First-principles data

compound & space group & functional & result \\
\hline
FrMnCl$_3$ & P6$_3$/mmc & r2SCAN+U+rVV10 shifted to the HSE06 gap & ordinary refractive index at 589 nm 1.77; refractive index n in the crystallographic c direction at λ = 589 nm 1.80 \\
Rb4PoSe & P4/mmm & r2SCAN+rVV10 & first-neighbor distance r(Rb–Se) 3.52 angstrom; first-neighbor distance r(Rb–Po) 3.68 angstrom \\
Li$_6$NBr$_2$Cl & I4/m & HSE06 & computed direct band gap 3.64 eV; computed band gap in the presence of spin-orbit coupling 3.49 eV \\
Mg$_2$VBr$_6$ & C2/m & r2SCAN+U+rVV10 & conduction-band effective mass along b 1.8 mₑ; electron effective mass along an axis tilted 16 degrees from [101] 42 mₑ \\
ZrTi$_2$O$_6$ & P1 & r2SCAN shifted to the HSE06 gap & refractive index n (λ → ∞) 2.28; ε$_∞$ 5.21; refractive index at a wavelength of 589 nm 2.36; long-wavelength birefringence 0.139; birefringence at 589 nm 0.160; Abbe number (ν$_d$) 24 \\
tin sesquiselenide & Pnma & r2SCAN+rVV10 & shear modulus G 15.3 GPa; tensile modulus 38.8 GPa; Poisson's ratio 0.27; density 5.84 g/cc; B 25.4 GPa; A^U 1.6 \\
KPdSn & C2/m & r2SCAN & DOS at E$_F$ 0.23 per eV per atom \\
MnSnGeO$_6$ & P4$_2$nm & r2SCAN+U & absolute value of the spin moment μ$_S$ at the Mn site (SOC included) 2.64 μ_B; net spin magnetisation including spin-orbit coupling 3.00 μB per formula unit \\
Sc$_2$VB$_6$ & P6/mmm & r2SCAN & ⟨V$_{Bader}$⟩(Sc) 8.9 Å^3; ⟨V$_{Bader}$⟩(V) 9.5 Å^3; ⟨V$_{Bader}$⟩(B) 9.3 Å^3 \\
Ta$_7$Ir$_6$B$_8$ & P6/m & r2SCAN & plasma energy ħω_p 3.08 eV; rms electron group velocity at E$_F$ 3.45 ×10⁵ m/s; λ × ρ$_0$ 20.4 ×10⁻¹⁶ Ω m²; minimum plasma energy ħω_p 2.07 eV; largest principal value of ω$_p$ 4.46 eV; ρ$_{0λ}$ along the best axis 10.5 ×10⁻¹⁶ Ω m² \\
La$_2$Cu$_3$AuSn$_4$ & P-4m2 & r2SCAN & bare Drude plasma energy 4.16 eV; lowest bare plasma energy over all polarisations 3.65 eV; lowest volume plasmon energy E$_p$ 12.92 eV; plasmonic quality factor −ε$_1$/ε$_2$ at 633 nm 0.04; solar absorptance α$_s$ (opaque) 41 %; luminous transmittance T$_{lum}$ for a 10 nm thin film 24 % \\
Na$_6$BeO$_4$ & P6$_3$mc & r2SCAN & mean atomic volume 11.6 A^3/atom \\
NiAsTe & Pmn21 & r2SCAN & Te 5s PDOS per atom integrated over occupied states 1.9; barycentre of the filled part of the Te 5s band referenced to the Fermi energy -12.13 eV; Te 5p PDOS per atom integrated over occupied states 4.1; barycentre of the filled part of the Te 5p band referenced to the Fermi energy -4.10 eV \\
Ca2Ni3CuGe4 & P-4m2 & r2SCAN & interband imaginary permittivity ε″ at 0.5 eV 86; interband imaginary permittivity ε″ at 0.75 eV 45; interband imaginary permittivity ε″ at 1 eV 30; interband imaginary permittivity ε″ at 1.25 eV 21; interband imaginary permittivity ε″ at 1.5 eV 17; interband imaginary permittivity ε″ at 2 eV 10 \\
HfGe(BO$_3$)$_2$ & R-3 & r2SCAN & electron DOS mass m$_{de}$ 2.7 mₑ; effective conduction band density of states (300 K) 1.1e+20 per cm³; CB1–CB2 separation 0.36 eV; hole effective mass m$_p$* 1.7 mₑ; hole density-of-states effective mass 5.5 mₑ; effective density of states at the valence band edge at 300 K 3.2e+20 per cm³ \\
SrSn$_2$Te$_3$ & Pmc2$_1$ & r2SCAN+rVV10 shifted to the HSE06 gap & computed excess of the optical onset over the energy gap 0.35 eV; direct absorption edge (α = 10 μm⁻¹) 1.54 eV; α at 589 nm (direct transitions only) 27 per μm; photovoltaic efficiency limit of a 0.5 μm film from direct optical transitions 23.2 % \\